Task: estimate the MACE-MPA-0 (machine-learned potential) result for Fe4N in Pm-3m.
Answer: energy relative to the P-43m structure -235.2 meV/atom